Calculated properties

- Sb6STe8 (space group Cm): PET-OMAD-S+D3(BJ) (machine-learned potential) softest optical mode frequency at q = 0 (negative if unstable) 51.10 1/cm
- InGa3AsSb3 (space group R3m), (11-20) surface plane, 8.6 Å film: DFT (r2SCAN) γ_surf 0.5 J m-2
- LaNbPO (space group P4/nmm), N_O, 1 in 8: DFT (r2SCAN) length of lattice vector a 4.076 Å, unit cell dimension c 9.278 Å, doped-site bond distance d_avg, averaged over the 4 nearest neighbours 2.335 Å, per-atom volume change ΔV/V_0 1.595 %
- WSn3S5Se3 (space group Cm): hybrid DFT (HSE06) density of electronic states g(E) within roughly 0.4 eV on either side of the Fermi level 0.326 states/eV per atom
- TiCo5Al4 (space group P4/mmm), (101) surface plane, 8.4 Å film: MACE-MPA-0 (machine-learned potential) γ_surf 2.6 J m-2
- In4NAs2Sb (space group R3m), neutral H interstitial, 32-atom cell, from the pure elements: r2SCAN+SOC (remark: doubtful: it includes the strain energy of another functional's geometry) energy of formation -1.5 eV
- YPd2Ga (space group Pnma): MVS calculated E_g 0.0 eV
- CrNi7 (space group Fm-3m), Co substituting for Ni (next to 12 Ni), 1 in 28: PBEsol+DMFT highest long-lived on-site d-electron moment in the paramagnetic (PM) phase 3.037 Bohr magnetons, max. d-shell μ_inst 3.428 Bohr magnetons
- SnGe3S2Se2 (space group R3m), (11-20) surface, 7.8 Å film: DFT (r2SCAN) ionisation energy 4.9 eV
- Y5Ge3C (space group P63/mcm), Sn_Ge, 16.7% Sn: DFT (r2SCAN) density of electronic states g(E) within roughly 0.4 eV on either side of the Fermi level 0.445 states/eV per atom
- sanguite (potassium trichloridocuprate(II)), (010) surface plane, 13.7 Å film: DFT (PBEsol) (remark: not the ground state) mean NN distance 2.411 Å, extent of the slab's atomic coordinates along the surface normal 12.20 Å, separation of the closest pair of atoms 2.230 Å
- Ca3PdAl3Ge2 (space group P-62m), (10-10) surface plane, 6.0 Å film: DFT (r2SCAN) work function 3.3 eV
- Ag2In3 (space group C2/m), (100) surface, 9.0 Å film: rev-vdW-DF2 calculated E_g 0.0 eV
- Ca4Ag2InGa (space group R-3m), Hg_Ga, 1 in 4: hybrid DFT (HSE06) density of electronic states g(E) within roughly 0.4 eV on either side of the Fermi level 0.516 states/eV per atom
- Li2PdBr6 (space group P-31m), 2D slab, 1 layer: HSEsol calculated minimum direct energy gap 2.375 eV
- Sn4GeSSe9 (space group P1), neutral Se_i, 30-atom cell, from the pure elements: vdW-DF-C09 (remark: doubtful: it includes the strain energy of another functional's geometry) energy of formation 1.0 eV
- vanadium(IV) oxide (VO2) (space group P-1), (100) surface plane, 13.8 Å film: DFT (PBEsol) work function 4.5 eV; vs experiment: VO2 (P21/c): work function = 4.81 eV
- SrTeF6 (space group C2/m), (100) surface, 4.5 Å film: DFT (PBEsol) calculated minimum direct energy gap 3.827 eV
- Mg3IrCu (space group Cmcm), (100) surface plane, 4.4 Å film: DFT (r2SCAN) (remark: doubtful) density of electronic states g(E) within roughly 0.2 eV on either side of the Fermi level 0.568 states/eV per atom
- Mg2Zn2Se3Te (space group Cm), P_Se (next to 1 Mg and 3 Zn), 1 in 12: hybrid DFT (HSE06) calculated largest spacing between adjacent energy levels near the Fermi level 2.341 eV, calculated E_LUMO − E_HOMO 0.000 eV
- Sr2CdGe2OS6 (space group P-421m): SevenNet-0 (machine-learned potential) volume per atom 25 Å^3/atom
- cubic antiperovskite La3AlN, Ge_Al, 1 in 8: MACE-MPA-0 (machine-learned potential) energy of substitution -0.8 eV
- Mg3Y3Rh2Zn (space group P-62m): r2SCAN+D3(BJ) volume per atom 21 Å^3/atom
- Ba2Y2LiCuSe6 (space group Pm): PET-OMAD-S (machine-learned potential) formation enthalpy -1.7 eV per atom
- K5CuSb2 (space group R-3m): hybrid DFT (HSE06) calculated largest spacing between adjacent energy levels near the Fermi level 1.473 eV, calculated E_LUMO − E_HOMO 1.473 eV
- Ba2SrZn2Ga2 (space group R-3m), (11-20) surface plane, 4.5 Å film: DFT (r2SCAN) mean NN distance 2.830 Å, extent of the slab's atomic coordinates along the surface normal 4.264 Å, separation of the closest pair of atoms 2.532 Å
- CaCu2As2 (space group P-3m1), Si_As, 1 in 18: DFT (r2SCAN) length of lattice vector a 4.022 Å, unit cell dimension c 6.817 Å, doped-site bond distance d_avg, averaged over the 4 nearest neighbours 2.331 Å, per-atom volume change ΔV/V_0 -0.045 %
- Na2CdSnCl6 (space group R3), neutral Vac_Na (site 2 of 2), 40-atom cell, from the pure elements: DFT-LDA (remark: doubtful: it includes the strain energy of another functional's geometry) energy of formation 4.1 eV
- CrIr (space group P4/mmm), (101) surface plane, 10.7 Å film: DFT (PBEsol) (remark: doubtful) mean NN distance 2.524 Å, extent of the slab's atomic coordinates along the surface normal 8.464 Å, separation of the closest pair of atoms 2.487 Å
- Pt2Ni8Ga (space group C2/m), (100) surface plane, 12.3 Å film: HSEsol (remark: doubtful: it includes the strain energy of another functional's geometry) γ_surf 2.1 J m-2
- SrGeOSe2 (space group P212121), (100) surface plane, 7.0 Å film: BEEF-vdW calculated minimum direct energy gap 2.212 eV; vs experiment: bulk SrGeOSe2 (orthorhombic, P212121): band gap = 3.16 eV
- NbIr2Cu (space group I4/mmm): LDA (VWN) density of electronic states g(E) within roughly 0.4 eV on either side of the Fermi level 0.612 states/eV per atom